| Crystal | Symmetry | Case | Theory | Remark | Result | measured |
|---|---|---|---|---|---|---|
| CdHgSTe | P4/mmm | at 3 GPa | r²SCAN | - | density of states within about 0.2 eV of the Fermi level 0.211 states/eV per atom; mean Fermi velocity 8.309 10⁵ m/s | - |
| tetragonal niobium dioxide (NbO2) | #141 | (110)-plane biaxial strain: -1.5% | r²SCAN | - | lattice constant a 4.008 Å; lattice constant c 8.668 Å; density 5.960 g/cm³; mean distance to the nearest neighbour 2.004 Å; shortest distance from Nb to its first shell of neighbours 2.004 Å; longest distance from Nb to its first shell of neighbours 2.135 Å | unstrained NbO2 (tetragonal, I41/a): density 5.9 g/cm³ (theoretical density) |
| BiAs3Se2Te4 | - | sheet, on the lattice of BiSb3Se2Te4 | DFT-LDA | doubtful | ionization energy 5.55 eV | - |
| trigonal AlBN6Sc4 | #156 | - | GGA-PBEsol | - | calculated band gap 2.03 eV | - |
| HfTiCu2Ge2 | I4mm | - | GGA-PBEsol | - | volume 15.0 Å³ per atom | - |
| hexagonal ReSe4Ti | #187 | P = 1 GPa | DFT-LDA | - | magnetic moment 0.00 μB per atom | - |
| tungsten (W) | - | - | r²SCAN | - | density of states within about 0.2 eV of the Fermi level 0.428 states/eV per atom; mean Fermi velocity 8.502 10⁵ m/s | - |
| rhombohedral AsBiGaSb | #160 | - | GGA-PBEsol | - | formation energy 0.07 eV per atom | - |
| Fe3NO4F3 | R3 | - | PBE+U | - | formation energy -1.51 eV per atom | - |
| Hf8C3N3 | C2/m | - | r²SCAN | - | volume 13.6 Å³ per atom | - |
| orthorhombic ordered AlP0.75As0.25 | #38 | lattice parameters set to Ga4P3As values | GGA-PBE | - | mean distance to the nearest neighbour 2.397 Å; mean distance from the Al site to its 4 nearest neighbours 2.410 Å | - |
| NaLaHf2O6 | I-42m | +1% biaxial strain in the (110) plane | r²SCAN | - | lattice constant a 5.666 Å; lattice constant c 8.322 Å; density 7.643 g/cm³; mean distance to the nearest neighbour 2.166 Å; shortest distance from O to its first shell of neighbours 2.058 Å; longest distance from O to its first shell of neighbours 2.084 Å | - |